First-principles data

According to r²SCAN+rVV10, the SiO2(110) (I-42d)/Si2CN4(100) interface has a work of separation of 1.01 J/m², a shortest distance across of 1.62 Å and an interface dipole of 0.26 eV.
According to r²SCAN+rVV10, the In(001)/IrO2(110) interface has a work of separation of 2.36 J/m², a shortest distance across of 2.19 Å and a contact potential of -2.16 eV.
At the r²SCAN+rVV10 level, the HfO2(011) (Pbca)/SiSe2(100) interface shows a work of separation of 0.29 J/m², a shortest distance across of 2.76 Å and an interface dipole of 0.35 eV.
At the r²SCAN+rVV10 level, P-3m1 PtSe2(0001) on Pm-3m RuAl(111) shows a work of separation of 1.92 J/m², a shortest distance across of 2.29 Å and a contact potential of 0.24 eV.
According to r²SCAN+rVV10, the Co2FeAl(100)/SrSnO3(010) interface (remark: this method failed a lab check: work of separation) has a work of separation of 2.66 J/m².
According to r²SCAN+rVV10, the MnBi(10-11)/BeO(11-20) interface (remark: this method failed a lab check: work of separation) has a work of separation of 0.71 J/m².
According to r²SCAN+rVV10, the AlF3(11−20)–V(110) interface (remark: this method failed a lab check: a work of adhesion's change between two substrates) has a work of separation of 0.98 J/m², a work of adhesion (at most twice the metal's surface energy) of 0.98 J/m² and a contact angle of 132 degrees.
According to r²SCAN+rVV10, the PtAs2(100)/Mg3NF3(100) interface has a work of separation of 0.69 J/m², a shortest distance across of 2.00 Å and an interface dipole of 2.33 eV.
According to r²SCAN+rVV10, P212121 Ag2GeO3(011) on P-4m2 InGaSb2(100) [zincblende (110)] has a work of separation of 1.44 J/m², a shortest distance across of 2.15 Å and an interface dipole of 0.36 eV.
According to r²SCAN+rVV10, Fddd TiSi2(001) on I4/mcm CsN3(110) (remark: this method failed a lab check: work of separation) has a work of separation of 0.39 J/m².
At the r²SCAN+rVV10 level, the CsH(100)/BAs(110) interface shows a work of separation of 0.23 J/m², a shortest distance across of 3.71 Å and an interface dipole of -1.31 eV.
At the r²SCAN+rVV10 level, the MoO3(100)/La2SiO5(100) interface shows a work of separation of 0.42 J/m², a shortest distance across of 2.72 Å and an interface dipole of 1.59 eV.
At the r²SCAN+rVV10 level, Al(111) on Sr-ended SrSnO3(010) (orthorhombic perovskite structure) (remark: this method failed its lab check) shows a work of separation of 1.05 J/m², a work of adhesion (at most twice the metal's surface energy) of 1.05 J/m² and a contact angle of 89 degrees.
At the r²SCAN+rVV10 level, I-42d CdSiAs2(101) on F-43m TiPtSn(100) shows a work of separation of 1.57 J/m², a shortest distance across of 2.37 Å and an interface dipole of 0.22 eV.
At the r²SCAN+rVV10 level, the Ta2O5(110)–Pt3Sn(111) interface (remark: this method failed a lab check: a work of adhesion's change between two substrates) shows a work of separation of 1.02 J/m², a work of adhesion (at most twice the metal's surface energy) of 1.02 J/m² and a contact angle of 114 degrees.
At the r²SCAN+rVV10 level, F-43m InAs(100) on I-43m Ca4Al6O13(100) shows a work of separation of 0.83 J/m², a shortest distance across of 2.16 Å and an interface dipole of 1.52 eV.
At the r²SCAN+rVV10 level, P63/mmc Ru(0001) on Cmcm BaPd(010) shows a work of separation of 1.85 J/m², a shortest distance across of 2.70 Å and a contact potential of 3.06 eV.
At the r²SCAN+rVV10 level, P21/m In6S7(101) on C2/m As2Te3(100) shows a work of separation of 0.31 J/m², a shortest distance across of 2.98 Å and an interface dipole of 0.75 eV.
At the r²SCAN+rVV10 level, Na(110) on HfSi(111) (FeB structure) shows a work of separation of 1.09 J/m², a work of adhesion (at most twice the metal's surface energy) of 0.53 J/m², a contact angle of 0 degrees and a spacing of 1.84 Å.
According to r²SCAN+rVV10, the B-terminated TaB2(0001)–CuPd(110) interface has a work of separation of 3.57 J/m², a work of adhesion (at most twice the metal's surface energy) of 3.57 J/m², a contact angle of 34 degrees and a spacing of 1.82 Å.
At the r²SCAN+rVV10 level, the Pr(0001)/MgMoN2(0001) interface (remark: this method failed a lab check: work of separation) shows a work of separation of 2.51 J/m².
At the r²SCAN+rVV10 level, the Ta2N(10-10)/NiSi(001) interface shows a work of separation of 3.97 J/m², a shortest distance across of 1.92 Å and a contact potential of -0.34 eV.
At the r²SCAN+rVV10 level, the HfSiO4(100)/Au2O3(100) interface shows a work of separation of 0.63 J/m², a shortest distance across of 1.94 Å and an interface dipole of -0.35 eV.
At the r²SCAN+rVV10 level, the V2AlC(0001)/Cu(111) interface shows a work of separation of 4.24 J/m², a shortest distance across of 2.43 Å and a contact potential of -0.06 eV.